First-principles data

At the r²SCAN+rVV10 level, a free-standing GeO<sub>2</sub>(101) thin film (rutile, P42/mnm, 7 cation layers) (clean surface) (remark: not checked against measurements) shows a specific surface energy (mean of both faces) of 2.06 J m⁻², an energy relative to bulk rutile (P42/mnm) of 426.6 meV per cation and an absolute difference in E<sub>vac</sub> between the top and bottom surfaces of 0.01 eV.
At the ωB97M-V//ωB97X-D3(BJ) level, the gas-phase dissociative ionization e⁻ + SnF4(OH2) → SnF3(OH2) + F⁺ + 2 e⁻ (remark: not checked against measurements) shows a thermochemical threshold E<sub>th</sub>(0 K) of 22.12 eV.
At the HSE06 on r²SCAN geometries level, an In atom (bonded to 5 O; 3.93 Å from the defect) at an O vacancy (charge 0; the missing O was bonded to 4 In; nearest metals In at 1.6 Å, In at 1.8 Å, In at 2.2 Å, In at 2.5 Å and In at 3.6 Å) in amorphous In2O3 (remark: such values missed their lab check, which had only other elements; a learned potential made the glass) shows a ¹¹⁵In quadrupolar coupling constant C_Q of 333 MHz.
According to optB88-vdW//rev-vdW-DF2, the reaction Ru(acac)3(g) + 9 O2(g) → Ru(s) + 9 CO2(g) + 6 CO(g) + 21/2 H2(g) (acac: acetylacetonate) (remark: this method missed its lab check, putting depositions too far uphill) has a reaction energy without zero-point or thermal corrections of -26.71 eV, a reaction free energy ΔG(T = 200 °C, p<sub>i</sub> = 1 bar for each gas) of -38.71 eV, a reaction free energy ΔG(T = 300 °C, p<sub>i</sub> = 1 bar for each gas) of -40.75 eV and a reaction free energy ΔG(T = 400 °C, p<sub>i</sub> = 1 bar for each gas) of -42.81 eV.